Simulation summary

Formula; Symmetry; System; Functional; Remark; Result; lab value
Zr2MnS4; Fd-3m; spins ferromagnetic; SCAN+rVV10; doubtful: it includes the strain energy of another functional's geometry; formation enthalpy -1.62 eV atom⁻¹; -
MoRh2; I4/mmm; -; MACE-MPA-0 (machine-learned potential); -; minimum optical phonon frequency ω_min at the Γ point (imaginary modes negative) 118.9 1/cm; -
NbWTe₄; -; 2D form, +2% uniaxial strain in its plane, at right angles to a shortest lattice vector; DFT (PBEsol); -; "average DOS within approximately ±0.2 eV of the Fermi level 0.718 states/eV per atom; strain-induced change in total energy 3.448 meV/atom; uniaxial stress as force per unit width (positive for tension) 1.500 N/m"; -
WRu₃; Pm-3m, No. 221; -; DFT (LDA); -; cell volume per atom 13.7 Å³ per atom; -
Bi₄Ge₃O₁₂; I4/mmm, No. 139; +4.5% uniaxial strain along [110], other dimensions held; HSE06+D3(BJ); -; "strong optical absorption onset E_onset at 10 μm⁻¹ 4.903 eV; reflectance at 589 nm 16.30 %; real refractive index (589 nm) 2.354; extinction coefficient k at 589 nm 0.000; real refractive index (193 nm) 2.976; extinction coefficient k at 193 nm 1.615"; unstrained Bi4Ge3O12 (eulytine, I-43d): refractive index 2.07 (single crystal, 298 K)
C₃₁H₁₉N₃; Cc, No. 9; at 1.5 GPa; DFT (LDA); -; me* 4.72 m0; -
BaAgPTe₄; I-4, No. 82; -; DFT (r2SCAN); -; "strong optical absorption onset E_onset at 10 μm⁻¹ 1.223 eV; reflectance at 589 nm 25.89 %; real refractive index (589 nm) 2.956; extinction coefficient k at 589 nm 0.551; real refractive index (193 nm) 1.781; extinction coefficient k at 193 nm 1.736"; -
Mg₃PdAu₅Zn₃; Imm2, No. 44; +1% uniaxial strain along [100]; HSEsol; -; average DOS within approximately ±0.4 eV of the Fermi level 0.224 states/eV per atom; -
ordered SrNi₂Mg₁.₅Zn₁.₅; P2/m, No. 10; -; HISS; doubtful: it includes the strain energy of another functional's geometry; energy difference ΔE with respect to the Cmmm ordered configuration -12.71 meV/atom; -
Co₂Pt₃Ni₂; R3m, No. 160; -; BEEF-vdW; -; magnetic moment per atom 0.82 Bohr magnetons per atom; -
Sr₂V₂O₇; C2/m, No. 12; -; DFT (r2SCAN); -; hole eff. mass (directional harmonic avg.) 2.933 m0; -
ordered Mg₀.₂₅Cd₀.₂₅Hg₀.₅Te; Pmm2, No. 25; -; DFT (PBEsol); without LO-TO splitting; highest phonon wavenumber at q = 0 (without LO–TO splitting) 248 1/cm; -